Simulation summary

Task: estimate the DFT (PBEsol) result for tetragonal Cd1 S2 Sn4 Te3 (#107) (on the lattice of PbSn4S2Te3).
Answer: average DOS within approximately ±0.2 eV of the Fermi level 0.182 states/eV per atom